[DFT (r2SCAN)] tetragonal Li2Sn5 in P4/mbm, tetragonal: ρ = 6.13 g cm⁻³, E_compound − E_competing phases = 37 meV per atom, cohesive energy of the solid = 2.93 eV atom⁻¹, D(EF) = 0.38 per eV per atom
[a learned potential, quasi-harmonic to first order, on a structure that the potential relaxed and DFT didn't] rhombohedral SrNi12B6 in R-3m, rhombohedral: αL (directional avg., 300 K, ML potential) = 9.3 ppm/°C, mean αL (ML potential, 300–1000 K) = 10.6 ppm/°C, Grüneisen parameter γ at 300 K (MLIP) = 1.48, (∂P/∂T)_V at 300 K from a machine-learned interatomic potential = 4.94 MPa/K, a-axis CTE at 300 K (MLIP) = 9.8 ppm/°C, linear thermal expansion coefficient along the b axis at 300 K from a machine-learned potential = 9.8 ppm/°C
[r2SCAN+rVV10] tetragonal BaSrZnN2 in P4/mmm, tetragonal: ρ = 5.14 g cm⁻³, E_compound − E_competing phases = 33 meV per atom, cohesive energy of the solid = 3.77 eV atom⁻¹
[rev-vdW-DF2] tetragonal LaGaOI2 in P4/nmm, tetragonal: magnetization M = 0.00 μB per atom
[r2SCAN+D4] trigonal silver hexafluorogermanate in P-31m, trigonal: magnetization M = 0.00 μB per atom
[DFT (PBEsol)] orthorhombic LiMg2In2 in Cmcm, orthorhombic, wavelength: 300, thickness: 10: minimum ħω_p over polarizations = 5.80 eV, second-highest principal plasma energy divided by the highest = 0.97, optical reflectivity at a wavelength of 300 nm = 85 %, −ε′/ε″ (300 nm) = 3.71, L* = 92, redness (a*) = 1
[r2SCAN+rVV10] monoclinic BeBrCl in C2/m, monoclinic: magnetization M = 0.00 μB per atom
[DFT (r2SCAN)] hexagonal Nb2VN3 in P-6m2, hexagonal: ΔEf = -1.28 eV atom⁻¹
[PBEsol, quasi-harmonic to first order] monoclinic La2Hg2Cd12Zn3 in C2/m, monoclinic: average linear thermal expansion coefficient at 300 K (PBEsol) = 22.6 ppm/°C, mode-averaged Grüneisen parameter at 300 K calculated with the PBEsol functional = 2.43, thermal pressure coefficient αK_T at 300 K (PBEsol) = 4.75 MPa/K
[hybrid DFT (HSE06)] SrHfO3 in P4/mbm: calculated band gap = 5.31 eV [lab value: SrHfO3 (cubic perovskite, Pm-3m): band gap = 6.1 eV]
[r2SCAN+rVV10] orthorhombic RbNaZnTe2 in Cmc21, orthorhombic: magnetization M = 0.00 μB per atom
[r2SCAN+rVV10] In5Sb in C2/m: mean atomic volume = 26.4 Å³ per atom
[DFT (PBEsol)] hexagonal Sc3Mg in P63/mmc, hexagonal: mean atomic volume = 23.3 Å³ per atom
[DFT (r2SCAN)] BaAgAuSb2 in P4/nmm: ρ = 8.39 g cm⁻³, cohesive energy of the solid = 3.28 eV atom⁻¹, D(EF) = 0.379 per eV per atom
[DFT (r2SCAN)] double perovskite Ba2CaTeO6: phonon thermal conductivity κph in the direction where it is highest, from the Boltzmann equation with r2SCAN at 300 K = 2.99 W/m·K, mean free path above which phonons carry half of the heat at 300 K (Boltzmann transport, r²SCAN) = 7.9 nm, isotropic average of the lattice thermal conductivity tensor at 300 K without isotopic disorder (phonon Boltzmann equation, r2SCAN meta-GGA) = 3.02 W/m·K, r2SCAN BTE 4ph share of heat-carrying phonon scattering at T = 300 K = 29 %
[DFT (PBEsol)] tetragonal CaCu2Ga2 in I4/mmm, tetragonal: ρ = 5.93 g cm⁻³, D(EF) = 0.44 per eV per atom
[DFT (r2SCAN)] monoclinic Ba5O4(O2) in Cm, monoclinic (remark: without LO-TO splitting): highest phonon wavenumber at q = 0 (without LO–TO splitting) = 931 cm^-1
[DFT (r2SCAN)] orthorhombic CaAuCd in Pnma, orthorhombic: integrated solar absorptance A_sol of an optically flat surface = 33 %, −ε′/ε″ (555 nm) = 0.32, optical reflectivity at a wavelength of 555 nm = 56 %, daylight transmittance at a film thickness of 10 nm = 27 %, difference in %R between polarizations (λ = 555 nm) = 16 points
[r2SCAN+rVV10] CaZr(BO3)2 in R-3: lowest optical phonon frequency = 154 cm^-1, maximum zone-center phonon frequency with LO-TO splitting = 1396 cm^-1, total hyperbolic bandwidth = 406 cm^-1
[r2SCAN+rVV10] AgWO2I2 in I-4m2: calculated band gap = 0.00 eV
[r2SCAN+rVV10] monoclinic Ra2P2Se6 in P21/c, monoclinic: ρ = 5.55 g cm⁻³, E_compound − E_competing phases = -69 meV per atom, cohesive energy of the solid = 3.85 eV atom⁻¹
[DFT (r2SCAN)] tetragonal Sr4Al6WO16 in I-4, tetragonal: ΔEf = -3.22 eV atom⁻¹
[r2SCAN+rVV10] I-copper tungsten sulfide: magnetization M = 0.00 μB per atom
[r2SCAN+U] rhombohedral ZnNi3O6 in R3, rhombohedral: magnetization M = 0.20 μB per atom
[DFT (r2SCAN)] rhombohedral potassium lanthanum sulfide in R-3m, rhombohedral: ρ = 3.45 g cm⁻³, E_compound − E_competing phases = -127 meV per atom, cohesive energy of the solid = 4.87 eV atom⁻¹
[r2SCAN+rVV10] tetragonal niobium(V) oxychloride in P-421m, tetragonal: ΔEf = -1.98 eV atom⁻¹ [lab value: NbOCl3 (P42/mnm): formation enthalpy = -879.5 kJ/mol (298 K)]
[r2SCAN, of the electrons alone, at long wavelengths] cubic CsRbHfF6 in F-43m, cubic: optical refractive index = 1.421, birefringence = 0.000
[r2SCAN+rVV10] orthorhombic NaNb2O4Br3 in Cmm2, orthorhombic: ΔEf = -2.21 eV atom⁻¹
[r2SCAN+rVV10] rhombohedral KTlO2 in R-3m, rhombohedral: maximum n⁷p²/(ρv) for Brillouin scattering = 645.1 10⁻⁹ m² s/kg, pressure coefficient of the mean refractive index = -4.41 10⁻³ per GPa, largest stress-optical coefficient = 23 per TPa, highest AO figure of merit for longitudinal acoustic waves = 15.14 10⁻¹⁵ s³/kg
[r2SCAN+rVV10 with independent particles and HSE06's gap] tetragonal Na4ZnPCl3 in P4/nmm, tetragonal: high-frequency dielectric constant ε∞ in the independent-particle approximation = 4.01, spread of the absorption onset energy E_onset between polarisations = 1.27 eV, photovoltaic efficiency limit for an absorber thickness of 500 nm = 11.7 %, linear absorption coefficient at a wavelength of 589 nm = 0.00 per μm
[DFT (r2SCAN)] tetragonal BaPd2P2 in I4/mmm, tetragonal, wavelength: 633, thickness: 10: minimum ħω_p over polarizations = 2.54 eV, second-highest principal plasma energy divided by the highest = 1, optical reflectivity at a wavelength of 633 nm = 40 %, −ε′/ε″ (633 nm) = 0.03, L* = 67, redness (a*) = 2
[r2SCAN, from the Fermi surface] tetragonal Ca5Ge3 in I4/mcm, tetragonal: mean plasma frequency = 0.79 eV